## amorphous indium gallium oxide with an atomic In:Ga ratio of 2:1, O atom (bonded to 1 In and 3 Ga; to 3 Ga without the defect; 3.87 Å from the defect) at an O vacancy holding two H (charge 0; as two H on metals; the missing O was bonded to 2 In and 2 Ga; nearest metals In at 1.9 Å, Ga at 2.1 Å, In at 2.1 Å, Ga at 2.9 Å and Ga at 3.4 Å)
LAK on r²SCAN geometries results
remark: such values missed their lab check; a learned potential made the glass; includes a lasting rearrangement of the glass
C_Q (e²qQ/h) of ¹⁷O: 3.21 MHz